Simulation summary

Within r2SCAN with a full core hole, an O atom (neighbours Zn at 1.93 Å (which has 4 O), Zn at 1.95 Å (3 O), Ga at 1.96 Å (4 O), Zn at 1.97 Å (4 O); 2.86 Å from the defect) at an O vacancy (charge +2; the missing O was bonded to 4 Zn; nearest metals Zn at 2.4 Å, Zn at 2.5 Å, Zn at 2.5 Å, Zn at 2.7 Å and Zn at 3.6 Å) in amorphous ternary oxide containing gallium and zinc in a mole ratio of 1 to 5 (1 eV broadening, energy scale calibrated to ZnO's measured peak) (remark: such values missed their lab check; a learned potential made the glass) is found to have a leading-edge position of the O K-edge XAS at σ_abs = 0.25 Mb of 532.40 eV, an O K-edge XAS centroid (528–548 eV) of 539.04 eV, a photon energy of the 1st of 4 absorption maxima at the oxygen K edge of 534.7 eV, an O K-edge absorption peak energy (2nd of 4 peaks) of 536.5 eV, an energy of the 3rd of 4 peaks in the O K-edge XAS spectrum of 538.2 eV and an energy of the 4th of 4 peaks in the oxygen K-edge X-ray absorption spectrum of 546.7 eV.
Within r2SCAN with a full core hole, the mean spectrum of 8 random O atoms in amorphous ternary oxide containing gallium and zinc in a mole ratio of 5 to 1 (defect-free, quenched sample 6, 1 eV broadening, energy scale calibrated to ZnO's measured peak) (remark: such values missed their lab check; a learned potential made the glass) is found to have a leading-edge position of the O K-edge XAS at σ_abs = 0.25 Mb of 532.63 eV, an O K-edge XAS centroid (528–548 eV) of 538.83 eV and an oxygen K-shell absorption peak energy Ep (only peak) of 534.5 eV.
Within LAK with a full core hole on r2SCAN geometries, an O atom (neighbours Zn at 1.94 Å (which has 4 O), Zn at 1.94 Å (4 O), In at 2.06 Å (5 O)) in amorphous In-Zn oxide (In:Zn = 1:5) (defect-free, quenched sample 6, 1 eV broadening, energy scale calibrated to ZnO's measured peak) (remark: such values missed their lab check; a learned potential made the glass) is found to have a leading-edge position of the O K-edge XAS at σ_abs = 0.25 Mb of 531.66 eV, an O K-edge XAS centroid (528–548 eV) of 538.16 eV and an oxygen K-shell absorption peak energy Ep (only peak) of 535.8 eV.
The O atom (of those within 4 Å) whose 1s level changes most at an O vacancy (charge 0) in amorphous mixed oxide of indium, gallium and zinc in the atomic proportions 1:2:1 was studied in LAK with a full core hole on r2SCAN geometries (remark: such values missed their lab check; a learned potential made the glass; some sites include a lasting rearrangement of the glass), where its 32-site average of the O K-shell photoabsorption threshold Eth (0.25 Mb crossing, 1 eV smearing, calibrated to the experimental ZnO peak position) equals 531.91 eV, its onset energy E_onset of the O K absorption edge at 0.25 Mb (smallest of 32 site values, 1 eV broadening, calibrated against the measured ZnO peak) equals 530.45 eV, its 32-site maximum of the O K-shell photoabsorption threshold Eth (0.25 Mb crossing, 1 eV smearing, calibrated to the experimental ZnO peak position) equals 533.03 eV, its standard deviation (1σ) of the O K-edge absorption onset over 32 sites equals 0.55 eV, its average O K-edge XAS onset for the 7 atoms with 2 Ga and 1 Zn nearest neighbors (σ_abs = 0.25 Mb, 1 eV broadening, calibrated against the measured peak of ZnO) equals 532.30 eV and its average O K-edge XAS onset for the 3 atoms with 2 In and 1 Ga nearest neighbors (σ_abs = 0.25 Mb, 1 eV broadening, calibrated against the measured peak of ZnO) equals 531.23 eV.